According to MACE-MPA-0 (machine-learned potential), the (11-20) surface of Cd4S3Te (space group R-3m) (9.7 Å film) has a surface energy of 0.38 J/m2.